{"formula": "rhombohedral In2S3", "sg": "R-3m, #166", "case": "in the unit cell of Sb2S3", "xc": "PBE+D3(BJ)", "G_H [GPa]": 16.28, "VRH-averaged elastic modulus E [GPa]": 39.61, "elastic stiffness c11 [GPa]": 93.45, "elastic stiffness c12 [GPa]": 34.69, "elastic stiffness c13 [GPa]": 5.56}